First-principles data

Q: What does r2SCAN+rVV10 give for F-43m ZnSe (110) covered by P63/mmc PdTe (10-10)?
A: The shortest interatomic distance across the interface is 2.72 angstrom and the dipole potential step across the interface is -0.218 eV.

Task: estimate the r2SCAN+rVV10 result for Pnma SrSnO3 (010) covered by Pnma SrHfO3 (010).
Answer: separation work 3.17 J/m^2, shortest interatomic distance across the interface 2.05 angstrom and dipole potential step across the interface -1.91 eV

Q: What does r2SCAN meta-GGA give for a-Zr0.7Si0.3O2 deposited on GaN (remark: a learned potential made the glass)?
A: The insulator density is 4.33 g/cc and the high-frequency dielectric constant of the insulator is 3.73.

Task: estimate the r2SCAN+rVV10 with HSE06 band edges result for P63/mmc Cr2AlC (0001) deposited on Fm-3m ZrO2 (111) (remark: this method failed a lab check: a barrier's change between two metals on one substrate).
Answer: n-type Schottky barrier height 1.22 eV and p-type Schottky barrier height 3.78 eV

Task: estimate the r2SCAN+rVV10 result for Fm-3m Rh(111) on Fm-3m Ir(111).
Answer: separation work 5.72 J/m^2, shortest interatomic distance across the interface 2.68 angstrom and contact potential difference Φ(film) − Φ(substrate) -0.425 eV

Task: estimate the r2SCAN+rVV10 with HSE06 band edges result for I4/mmm TiGa3 (101) deposited on P63mc ZnS (10-10) [4H polytype] (remark: this method failed a lab check: a barrier's change between two metals on one substrate).
Answer: n-type Schottky barrier height 1.58 eV and p-type Schottky barrier height 1.86 eV

Task: estimate the HSE06 hybrid DFT result for Zn2InSbO6 (R3, #146).
Answer: calculated energy gap 3.1 eV

Task: estimate the r2SCAN+rVV10 result for P63mc AlN (11-20) covered by R-3 Mo3Te4 (10-11).
Answer: shortest interatomic distance across the interface 2.31 angstrom and dipole potential step across the interface 0.596 eV

Task: estimate the r2SCAN+rVV10 result for F-43m BeS (100) covered by Fm-3m TaN (100).
Answer: shortest interatomic distance across the interface 1.61 angstrom and dipole potential step across the interface -0.914 eV

Task: estimate the r2SCAN+rVV10 with HSE06 band edges result for R-3m TlBiTe2 (10-11) on P21/c ZnAs2 (010).
Answer: valence band offset E_v(film) − E_v(substrate) -0.0894 eV and conduction band offset E_c(film) − E_c(substrate) -0.773 eV

Q: What does HSE06 with r2SCAN's spin-orbit shift give for In2Se3-tet on phosphorene?
A: The calculated bandgap of the bottom layer is 1.55 eV and the calculated bandgap of the top layer is 1.50 eV.

Q: What does r2SCAN+rVV10 give for Pnma MoGe2(001) on P-4m2 InGaSb2(100) [zincblende (110)]?
A: The shortest interatomic distance across the interface is 2.67 angstrom and the dipole potential step across the interface is 0.0246 eV.

Task: estimate the r2SCAN+rVV10 result for α-RbN3 (I4/mcm, #140).
Answer: ε_misfit on Si(001) (best match with symmetry retained) 13.1 %, minimum matching area on Si(001) within 2% lattice mismatch 192 Å², lattice mismatch strain with Si(001) for the best simple match that retains symmetry 13.11 % and strain ε at the optimal simple lattice match with Si(001) 13.1 %

Task: estimate the r2SCAN+rVV10 result for a ZrSiS contact to 1L-GaTe.
Answer: W_ad (unrelaxed) 0.289 J/m^2, interface distance d 3.29 angstrom, contact work function 4.81 eV and sheet-induced vacuum level shift -0.123 eV

Task: estimate the HSE06 + spin-orbit coupling result for GaN/Al0.3125Ga0.6875N on GaN(10−10).
Answer: conduction band offset E_c(second layer) − E_c(first layer) 0.292 eV, calculated bandgap of the first layer 3.22 eV and calculated bandgap of the second layer 3.69 eV

Q: What does r2SCAN meta-GGA give for CsCl-type TiCo?
A: The max. atomic moment is 1.40 Bohr magnetons, the saturation magnetisation μ_0M_s is 0.39 T, the absolute spin polarisation at the Fermi level is 66 % and the lowest energy among non-FM spin configurations, referenced to FM is 84 meV per magnetic atom.

Q: What does r2SCAN+rVV10 with HSE06 band edges give for F-43m GaP (110) on C2/m SrBi2O4 (100)?
A: The valence band offset E_v(film) − E_v(substrate) is 1.11 eV and the conduction band offset E_c(film) − E_c(substrate) is -0.208 eV.

Q: What does r2SCAN+rVV10 give for R-3c Al2O3 (01-12) covered by Pnma SrCaGe (100), fit 2?
A: The separation work is 1.05 J/m^2, the shortest interatomic distance across the interface is 2.34 angstrom and the dipole potential step across the interface is -0.967 eV.

Q: What does r2SCAN+rVV10 give for P42/mnm TiO2 (100) covered by R-3m LiRhO2 (10-14)?
A: The separation work is 1.18 J/m^2, the shortest interatomic distance across the interface is 1.91 angstrom and the dipole potential step across the interface is -1.32 eV.

Task: estimate the r2SCAN+rVV10 result for I23 Bi12GeO20 (100) covered by P42/nmc HgI2 (001).
Answer: separation work 0.258 J/m^2, shortest interatomic distance across the interface 3.35 angstrom and dipole potential step across the interface -0.246 eV

Task: estimate the r2SCAN+rVV10 result for C2/m Lu2Si2O7 (110) covered by Fm-3m Ag (100).
Answer: shortest interatomic distance across the interface 2.49 angstrom and dipole potential step across the interface 0.470 eV

Q: What does r2SCAN+rVV10 give for BaO-terminated BaTiO3 (001) with an Ag (111) overlayer (remark: this method failed a lab check: a work of adhesion's change between two substrates)?
A: The ideal work of separation (W_sep) is 0.600 J/m^2, the work of adhesion (capped at twice the metal surface energy) is 0.600 J/m^2 and the Young–Dupré contact angle is 121 °.

Q: What does r2SCAN+rVV10 give for Fm-3m Co2FeGa(100) on Pa-3 PtP2(100) (remark: this method failed a lab check: work of separation)?
A: The separation work is 3.93 J/m^2.

Q: What does r2SCAN+rVV10 give for YF3 (010) with a W (110) overlayer?
A: The interface spacing is 2.24 angstrom.

Q: What does r2SCAN+rVV10 give for P31c Si3N4 (10-10) covered by P63/mcm Ti5Si3 (10-11)?
A: The shortest interatomic distance across the interface is 1.94 angstrom and the dipole potential step across the interface is -0.613 eV.

Task: estimate the r2SCAN+rVV10 result for P42/mnm SnO2 (100) covered by Fm-3m CoSi2 (111).
Answer: shortest interatomic distance across the interface 1.63 angstrom and dipole potential step across the interface -1.21 eV

Task: estimate the r2SCAN+rVV10 result for F-43m GaAs (110) covered by R-3m CuCrO2 (01-12).
Answer: separation work 0.631 J/m^2, shortest interatomic distance across the interface 2.05 angstrom and dipole potential step across the interface -0.290 eV

Task: estimate the r2SCAN+rVV10 with HSE06 band edges result for R3m BaTiO3 (11-20) on I-42m Ag2ZnSnS4 (001).
Answer: valence band offset E_v(film) − E_v(substrate) -1.99 eV and conduction band offset E_c(film) − E_c(substrate) 0.348 eV

Q: What does r2SCAN+rVV10 give for Ta(110) on ZrO2(110) (polar orthorhombic hafnia structure)?
A: The interface spacing is 1.43 angstrom.

Q: What does r2SCAN+rVV10 give for F-43m GaSb (100) covered by C2/m Ni3Sn4 (001) (remark: this method failed a lab check: work of separation)?
A: The separation work is 1.32 J/m^2.

Q: What does r2SCAN meta-GGA give for trirutile Ta2VO6?
A: The bulk modulus K is 209 GPa.

Q: What does r2SCAN+rVV10 with HSE06 band edges give for F-43m ZnSe(110) on Fddd Sc2Se3(001)?
A: The valence band offset E_v(film) − E_v(substrate) is -0.364 eV and the conduction band offset E_c(film) − E_c(substrate) is 0.728 eV.